DFT results

Task: estimate the rev-vdW-DF2 result for Sn4S2SeTe (#25).
Answer: ΔE_f -0.4 eV atom⁻¹

Experimentally, FeCO3 (R-3c) has an ordered moment of 5 μB (calcite type, for Fe, neutron diffraction).
Q: What does r2SCAN give for siderite (FeCO3) (R-3c) (remark: not the ground state)?
A: The largest on-site spin moment is 3.658 μB.

Q: What does PBEsol give for PbGeC2 (#156) (same cell size and shape as PbSiC2)?
A: The calculated smallest direct gap is 0.379 eV.

Q: What does LDA give for In2PSb (#115) (ordering with P-4m2 symmetry, 50% of pairs unlike) (remark: doubtful: it includes the strain energy of another functional's geometry)?
A: The ΔE_f is -0.1 eV atom⁻¹.

Q: What does PBEsol give for paraelectric LiNbO3 (R-3c)?
A: The second-order elastic constant C33 is 267.8 GPa and the second-order elastic constant C44 is 101.2 GPa.

Q: What does PBE give for Mn3Zn2Ga (P4/mmm)?
A: The ΔE_f is 0.0 eV atom⁻¹.

When Co (P63/mmc) is measured, the saturation moment per atom is 1.7 μB (0 K).
Task: estimate the PBEsol result for hcp Co (P63/mmc).
Answer: net magnetic moment μ 1.6 Bohr magnetons per atom

Task: estimate the HSE06@PBE result for InAlPAs (#25) ((001) biaxial strain, ε_∥ = +1.5%, ε_⊥ = 0).
Answer: calculated band-gap energy 1.6 eV